Computed values

HISS gives the O–vacancy complex (ON–VGa) in hexagonal GaN (total magnetization (μB): 1 for q = -1, 0 for q = -2) (remark: from an extrapolated curve; such barriers missed their lab check, and real ones can be far lower) a classical barrier to hole trapping by the defect in charge state -2, from configuration-coordinate curves of 1.00 eV.
DD-PBE0 on HSE06 geometries predicts that P on Si's site next to Sn on Si's site in α-quartz SiO2 [P3221] (charge 0, spin 1/2, about C1 symmetry) has a total spin population on the O atoms of 0.49 electrons, a total spin population on the P atoms of 0.00 electrons, a total spin population on the Si atoms of 0.01 electrons and a total spin population on the Sn atoms of 0.49 electrons.
HSE06 on r²SCAN+rVV10 geometries gives Pca2₁ Hf$_{0.5}$Zr$_{0.5}$O$_2$ with 6.25% Ba on cation sites, compensated by vacancies on 3.12% of O sites ((111) film, 0% biaxial strain, Hf$_{15}$Zr$_{15}$Ba$_2$O$_{62}$ SQS cell, homogeneous polarization switching via Pbcm with O crossing the cation planes) a calculated band gap (at the transition state) of 5.1 eV.
r²SCAN ΔSCF gives an O atom (bonded to 1 Mo at 1.93 Å and 1 Hf at 1.98 Å with an angle of 111°; 2.4 Å from the defect's centre; 2.0 Å into the monoclinic HfO2(010) from the electrode's outer plane) at interstitial H (4.1 Å into the monoclinic HfO2(010) from the electrode's outer plane) in a stack of (010)-oriented monoclinic HfO$_2$ between (110)-oriented molybdenum electrodes with an additional 5.6 oxygen atoms per square nanometre (remark: atoms' shifts narrowly missed their lab check; one small model of the interface; includes a wider rearrangement of the stack; atoms move off their sites) a defect-induced shift in the O 1s binding energy of the same atom of -1.26 eV.
TASK predicts that B occupying a lattice site of Si with additional H near the interface between a film of HfO$_2$ and its Si(001) substrate (in the silicon, 3.1 Å away from interface 1 with HfO$_2$, top (001) face) (remark: one site in one model; one charge is only metastable; the passivant doesn't stay bonded at the defect; the same calculation in HSE06 missed its lab check) has a thermodynamic transition level ε(-1/-2) relative to the Si valence band maximum of 1.51 eV.
r²SCAN predicts that the Ag–Al complex (AgZn–AlZn) in wurtzite ZnO [#186] (C1-symmetric defect with net charge 0) has an average distance between the defect Al atom and 4 neighboring O atoms of 1.782 Å and a net integrated spin magnetization of 0 μB.
r²SCAN+rVV10 gives the reaction O-Ta(NMe2)4* + H2O → O-Ta(NMe2)3(OH)* + HNMe2 (co-reactant's ligand exchange; following O-H* + Ta(NMe2)5 → O-Ta(NMe2)4* + HNMe2; the grafted Ta is bonded to one O of the surface) on (0001) surface of α-Al$_2$O$_3$, hydroxylated with 15.3 bridging OH per nm² (1.37 nm² supercell) (remark: not checked against measurements) an initial-state adsorption energy ΔE$_{ads}$ (negative if energetically favourable) of -0.67 eV, a reaction energy from separated reactants to separated products of -0.87 eV, a net energy change for adsorption plus surface reaction, starting from separated reactants and excluding product desorption of -1.35 eV and a ΔE$_{des}$ (gaseous product) of 0.48 eV.
HISS gives hydrogen interstitial (H_i) in a-In-Si-Zn-O with In:Si:Zn = 3:1:2 (n = 18 electron-trap sites, E$_F$ = E$_{CBM}$) (remark: a learned potential made the glass; not checked against measurements) a proportion of sites with a stable charge of +1 of 83 % and a proportion of sites with a stable charge of -1 of 17 %.